Task: estimate the PET-MAD-S 1.6 (machine-learned potential) result for a neutral vacancy on the Hf sublattice (V_{Hf}) (12-fold site) in Hf3PTe3 (space group P21/m) (supercell size: 28 atoms, reference: pure elements).
Answer: ΔEf 2.87 eV

Q: What does HSE give for a neutral vacancy on the Au sublattice (V_{Au}) in YAuSi (space group P-6m2) (supercell size: 36 atoms, reference: pure elements) (remark: doubtful: it includes the strain energy of another functional's geometry)?
A: The ΔEf is 2.34 eV.

Q: What does PET-OMat-S (machine-learned potential) give for a neutral vacancy on the Si sublattice (V_{Si}) in Y2TiNbSi2 (space group P-4m2) (supercell size: 24 atoms, reference: pure elements)?
A: The ΔEf is 3.34 eV.

Task: estimate the GGA-PBEsol result for a neutral Cu interstitial in BeHg6Te7 (space group R3) (28-atom cell, from the pure elements) (remark: doubtful).
Answer: ΔEf 1.06 eV